DFT results

crystal & space group & theory & volume-normalized absorption cross section of a small nanosphere in water (400–700 nm) [μm²/μm³] & volume-normalized absorption cross section of a small nanosphere in water (700–1350 nm) [μm²/μm³] \\
\hline
BaCuSe₄Sn₂ & No. 63 & r²SCAN+rVV10 & 6.3 & 4.5 \\
Ni₄Sc₅Si₆ & No. 71 & r2SCAN & 13 & 4.8 \\
AgGaHg₂Se₄ & No. 121 & r²SCAN+rVV10 & 9.5 & 2.2 \\
ScZr3Ti2 & P-62m & r2SCAN & 13 & 3.9 \\
C₂PSe₃Y₆ & No. 12 & r2SCAN & 11 & 5.5 \\
InIrTb & No. 189 & r2SCAN & 15 & 5.5 \\
Ni2RhPt & P4/mmm & r2SCAN & 12 & 2.8 \\
CoLa₅Zn₂ & No. 55 & r2SCAN & 18 & 4.6 \\
La2Pd5Pt & Pbam & r2SCAN & 8.7 & 6.2 \\
Cu₂PdPt & No. 225 & r2SCAN & 18 & 5.2 \\
SnTi₂Zn₅ & No. 55 & r2SCAN & 15 & 6.4 \\
Ca₃In₈Mg₃ & No. 71 & r2SCAN & 11 & 3.9 \\
Al₃Cu₂Hf₃Pd & No. 189 & r2SCAN & 14 & 5.3 \\
Cu3ZnSi & R-3m & r2SCAN & 16 & 2.4 \\
Ag₂La₃Mg & No. 123 & r2SCAN & 25 & 6.2 \\
Ni₃Zn₇ & No. 12 & r2SCAN & 16 & 5.6 \\